Al2Co (Fm-3m, cubic) | PBEsol | lowest q = 0 optical phonon frequency ν_opt (minus sign if imaginary) 282.3 cm⁻¹
YRu2Li3 (P6/mmm) | PET-OMat-S (machine-learned potential) | lowest q = 0 optical phonon frequency ν_opt (minus sign if imaginary) 55.65 cm⁻¹
Li2SiSe3 (Cmc21, orthorhombic) | PET-OMAD-S (machine-learned potential) | lowest q = 0 optical phonon frequency ν_opt (minus sign if imaginary) 47.76 cm⁻¹
NiHfC2 (P4/nmm, tetragonal) | PBEsol | lowest q = 0 optical phonon frequency ν_opt (minus sign if imaginary) 95.95 cm⁻¹